Simulation summary

* Tb4NiSb (P4/mcc): PBE ΔE_f -0.45 eV per atom
* Pb3 Sn1 (C2/m, no. 12): PET-OMAD-S (machine-learned potential) (remark: doubtful) ΔE_f 0.00 eV per atom